Computed values

## RuAl(110) slab with one Ir atom substituted at the Ru site 2.1 Å below its Al/Ru-terminated surface
rev-vdW-DF2 results
height of Ir above the clean surface's top atoms: -2.13 Å
displacement of Ir from the lattice site: 0.01 Å
distance from Ir to the nearest Al: 2.59 Å
distance from Ir to the nearest Ru: 2.98 Å
Bader charge of Ir: -2.32 e
largest displacement of a host atom: 0.02 Å

## Ru(0001) with one Ru atom 4.2 Å below the surface replaced by Ir
rev-vdW-DF2 results
height of Ir above the clean surface's top atoms: -4.20 Å
displacement of Ir from the lattice site: 0.00 Å
distance from Ir to the nearest Ru: 2.66 Å
Bader charge of Ir: -0.37 e
largest displacement of a host atom: 0.01 Å